First-principles data

- H-Si(110) surface with each top Si atom singly terminated, etch step (*Si)(*SiH)2Si(OH) + H2O(g) + NH3(g) → (*SiH)2Si(OH)2 + *SiH + NH3(g) (H2O breaking the Si-Si back bond, with NH3 as the proton's relay), cell area 1.25 nm²: HSE06-D3(BJ)//r2SCAN+rVV10 (remark: r2SCAN+rVV10 missed its lab check on barriers; a higher saddle may lie on the way; the saddle covers only a later part of the step; the saddle covers only part of the step) reverse barrier height measured from the adsorbed product state 1.33 eV
- unbroken Si-O bond near the SiO2-on-Si(001) interface, 0.7 Å into the amorphous SiO2 from interface 1, total charge 0, reaction: among the atoms of Si-O + HF, a step that breaks F-H and forms Si-F and O-H: RPBE (remark: one path at one site in one model; a more direct path may be much lower; not checked against measurements) energy of the transition state relative to the final state 0.45 eV
- bare GaN(10-10) slab, etch step CCl4(g) → CCl3 (on 2 Ga) + Cl (on 1 Ga), where the CCl3 is held only through its Cl, with no bond from its C to the surface (CCl4 breaking its C-Cl bond), cell area 0.99 nm²: HSE06-D3(BJ)//r2SCAN+rVV10 (remark: not checked against measurements; a far lower form of the product probably exists; a structure isn't fully relaxed; the path was followed in a higher electronic state) backward activation energy Ea,b 0.71 eV
- O vacancy near the interface of SiO2 on relaxed Si0.5Ge0.5(001), 0.1 Å into the Si0.5Ge0.5 from interface 1, total charge 0, reaction: Si-Si + H2 → Si-H + H-Si: r2SCAN+rVV10 (remark: one path at one site in one model; not checked against measurements) energy of the transition state relative to the final state 1.71 eV
- •C≡Si3 defect near the interface of SiO2 on polar-face 4H-SiC in model 3, 0.7 Å into the 4H-SiC from interface 2, the C face, (000-1), of 4H-SiC against SiO2, total charge +1, reaction: C-H → bare C + H in a nearby bond: r2SCAN meta-GGA (remark: one path at one site in one model; the bonds that change differ from those named; the products have a lower arrangement; the same calculation in HSE06 missed its lab check) energy of the transition state relative to the final state 0.74 eV
- hydroxylated monoclinic ZrO2(001), with 7.5 bridging OH per nm², etch step *Zr + *OH + HF(g) + NH3(g) → *Zr-F + H2O(g) + NH3(g) (HF turning OH into H2O, with NH3 as the proton's relay), 1.07 nm² cell: HSE06-D3(BJ)//r2SCAN+rVV10 (remark: not checked against measurements; a higher saddle may lie on the way; a lower path may exist; the saddle covers only a later part of the step; the saddle covers only part of the step) backward barrier from a reaction intermediate 0.04 eV
- Si dangling bond with three Si back-bonds in the near-interface region of Si(001) covered by HfO2, 0.6 Å into the Si from interface 1, the upper (001) face of Si against HfO2, total charge 0, reaction: Si• + NH3 → Si-NH2 + H: r2SCAN meta-GGA (remark: one path at one site in one model; the bonds that change differ from those named; the released atom ends up bonded, not free; the products have a lower arrangement; not checked against measurements) energy of the transition state relative to the final state 0.81 eV
- non-crystalline SiO2 with free OH at an areal density of 1.4 nm⁻², etch step (*O)2SiF2 + HF(g) + H2O(g) → (*O)SiF3 + *OH + H2O(g) (HF breaking the Si-O back bond, with H2O as the proton's relay; once the site has reacted with 1 HF), fourfold-coordinated Si, initially 1.58/1.58 Å from its F neighbors and 1.59/1.60 Å from its O neighbors, 1.60 Å bond dissociates, 1.45 nm² simulation cell: HSE06-D3(BJ)//r2SCAN+rVV10 (remark: r2SCAN+rVV10 missed its lab check on barriers; a higher saddle may lie on the way; one patch of a glass that a learned potential made; one site of one small amorphous model; the saddle covers only a later part of the step; the saddle covers only part of the step; the saddle may be that of another motion; the surface is metastable, as it has a lower form) reverse barrier height measured from the adsorbed product state 0.79 eV